Computed values

Crystal & Space group & System & Method & Remark & Result \\
\hline
BiSn2Ba (01-15) & #166 & - & r²SCAN+rVV10 & perhaps lowered by a distortion & γ_surf 0.57 J m⁻² \\
GeAsS3F & #12 & - & HSE06+D3 & - & theoretical bandgap energy 2.94 eV \\
Tb2Tc3Ga & P63/mmc & (0001) surface & RPBE & on (0001), nearest to Tc & DFT-RPBE N2 dissociation barrier starting from the gas-phase molecule 0.20 eV; ΔE‡(N2* dissociation, RPBE) 0.48 eV; DFT-RPBE energy of side-by-side N2 dissociation products -1.07 eV \\
TaHfMg3La3O12 & #206 & - & r²SCAN, for its lowest face & - & surface energy 1.42 J m⁻² \\